rMS-RPBEl predicts that WSi4C5 in P3m1, No. 156 has a N(E) within ~0.2 eV of E_F of 0.172 states/eV per atom.
rev-vdW-DF2 gives NbTiSnS6 in P3m1 a N(E) within ~0.2 eV of E_F of 0.331 states/eV per atom.
r²SCAN gives CoNiAl3 intermetallic in Imm2, No. 44 (under biaxial strain of -0.5% in the (100) plane) a N(E) within ~0.2 eV of E_F of 0.576 states/eV per atom, an energy difference ΔE with respect to the unstrained lattice of 0.641 meV/atom and a direction-averaged in-plane stress σ_ip (positive for tension) of -1.475 GPa.
LDA gives IrMn3Ag2 intermetallic in Pm, No. 6 a N(E) within ~0.2 eV of E_F of 0.783 states/eV per atom, a spin polarisation of the electronic states near the Fermi level of -4.90 % and a max. atomic spin moment m_s of 3.376 μB.
TPSS predicts that TaTi2O6 (tantalum titanium oxide) in P312, No. 149 has a N(E) within ~0.2 eV of E_F of 0.496 states/eV per atom, a spin polarisation of the electronic states near the Fermi level of 79.41 % and a max. atomic spin moment m_s of 0.492 μB.
r²SCAN predicts that HfV2CrC4 (hafnium vanadium chromium carbide) in R3m, No. 160 has a N(E) within ~0.2 eV of E_F of 0.371 states/eV per atom, a spin polarisation of the electronic states near the Fermi level of 4.50 % and a max. atomic spin moment m_s of 2.251 μB.
HSE predicts that MgSnAs2 (magnesium tin arsenide) in Cm, No. 8 has a N(E) within ~0.2 eV of E_F of 0.029 states/eV per atom.
WC predicts that CoPd4Sn5 intermetallic in P4/mmm, No. 123 has a N(E) within ~0.2 eV of E_F of 0.570 states/eV per atom.
PBEsol+SOC gives Mo3Ge (molybdenum germanide) in Pm-3m, No. 221 a N(E) within ~0.2 eV of E_F of 0.913 states/eV per atom.
r2SCAN+rVV10 gives USi3 in Pm-3m (+1% biaxial strain in the (001) plane) a N(E) within ~0.2 eV of E_F of 0.685 states/eV per atom, an average Fermi velocity of 4.569 10⁵ m/s, an energy difference ΔE with respect to the unstrained lattice of 2.670 meV/atom and a direction-averaged in-plane stress σ_ip (positive for tension) of 2.654 GPa.
SG4 gives CaYPd4Si2P2 in P4mm, No. 99 a N(E) within ~0.2 eV of E_F of 0.400 states/eV per atom.
GGA-PBEsol predicts that B2 ScAu has a N(E) within ~0.2 eV of E_F of 0.768 states/eV per atom and an average Fermi velocity of 5.151 10⁵ m/s.
r²SCAN gives W5Co intermetallic in Cmmm, No. 65 (under uniaxial strain of -2.25% in the [100] direction) a N(E) within ~0.2 eV of E_F of 0.513 states/eV per atom, a spin polarisation of the electronic states near the Fermi level of 6.50 % and a max. atomic spin moment m_s of 1.759 μB.
GGA-PBEsol predicts that Li2AgCl (lithium silver chloride) in Cmcm, No. 63 has a N(E) within ~0.2 eV of E_F of 0.139 states/eV per atom.
LDA (VWN) gives Zr3PtNiMnAl3 in P-6, No. 174 (remark: doubtful) a N(E) within ~0.2 eV of E_F of 0.676 states/eV per atom.
LDA predicts that MoMnGe (molybdenum manganese germanide) in P-62m, No. 189 has a N(E) within ~0.2 eV of E_F of 0.719 states/eV per atom, a spin polarisation of the electronic states near the Fermi level of 16.37 % and a max. atomic spin moment m_s of 1.400 μB.
GGA-PBEsol gives Cr4Al3 in I4/mmm (-1.6% biaxial strain in the (001) plane) a N(E) within ~0.2 eV of E_F of 0.549 states/eV per atom, a spin polarisation of the electronic states near the Fermi level of -12.24 %, a max. atomic spin moment m_s of 0.726 μB, an energy difference ΔE with respect to the unstrained lattice of 6.661 meV/atom and a direction-averaged in-plane stress σ_ip (positive for tension) of -5.083 GPa.
AM05 predicts that ZrNiAuSi2 (zirconium nickel gold silicide) in I-4m2, No. 119 (in the ZrNiCuSi2 lattice) has a N(E) within ~0.2 eV of E_F of 0.332 states/eV per atom.
rev-vdW-DF2 gives Hf6Bi2As (hafnium bismuth arsenide) in P-62m, No. 189 (in the Hf6Sb2As lattice) a N(E) within ~0.2 eV of E_F of 0.692 states/eV per atom.
HSE gives Y2W intermetallic in I4/mmm, No. 139 (under an applied pressure of 4 GPa) a N(E) within ~0.2 eV of E_F of 1.235 states/eV per atom and an average Fermi velocity of 3.784 10⁵ m/s.
BEEF-vdW gives Cu3Al2Sn intermetallic in Amm2, No. 38 a N(E) within ~0.2 eV of E_F of 0.353 states/eV per atom.
LDA predicts that MoB3 in R-3m (on the lattice of CrB3) has a N(E) within ~0.2 eV of E_F of 0.208 states/eV per atom.
r²SCAN gives MgIr2Ga2 in P4/mbm a N(E) within ~0.2 eV of E_F of 0.236 states/eV per atom.
GGA-PBEsol gives PdAu5 in C2/m (on the lattice of NiAu5) a N(E) within ~0.2 eV of E_F of 0.289 states/eV per atom.
WC predicts that Rh7Sn3 in C2/m (-3% uniaxial strain along [010]) has a N(E) within ~0.2 eV of E_F of 0.680 states/eV per atom.
SCAN gives CrMn3Ni2 intermetallic in Amm2, No. 38 (under an applied pressure of 8 GPa) a N(E) within ~0.2 eV of E_F of 1.196 states/eV per atom.
SCAN predicts that Pt2Si (platinum silicide) in P6_3/mmc, No. 194 has a N(E) within ~0.2 eV of E_F of 0.325 states/eV per atom.
r²SCAN gives Lu2NiIrAl4 in Amm2 (+1.5% biaxial strain in the (010) plane) a N(E) within ~0.2 eV of E_F of 0.462 states/eV per atom, an energy difference ΔE with respect to the unstrained lattice of 3.424 meV/atom and a direction-averaged in-plane stress σ_ip (positive for tension) of 2.376 GPa.
r²SCAN gives Sc3AuIn2 intermetallic in P4/mmm, No. 123 a N(E) within ~0.2 eV of E_F of 0.825 states/eV per atom.
HSE predicts that MgPd5Al4 intermetallic in P4/mmm, No. 123 has a N(E) within ~0.2 eV of E_F of 0.270 states/eV per atom.
r²SCAN gives AuCuNiSn intermetallic in Ama2, No. 40 a N(E) within ~0.2 eV of E_F of 0.441 states/eV per atom.
GGA-PBEsol gives MgCu2Ga intermetallic in I-4m2, No. 119 a N(E) within ~0.2 eV of E_F of 0.308 states/eV per atom and an average Fermi velocity of 8.659 10⁵ m/s.